According to r²SCAN, SrPtAuAl2 in P4/nmm has an average Bader volume of Sr of 18.1 Å³, an average Bader volume of Pt of 37.4 Å³, an average Bader volume of Au of 29.2 Å³ and an average Bader volume of Al of 9.0 Å³.

According to r²SCAN+rVV10, Sc3CF3 in R-3 has an average Bader volume of Sc of 10.6 Å³, an average Bader volume of C of 17.5 Å³ and an average Bader volume of F of 12.9 Å³.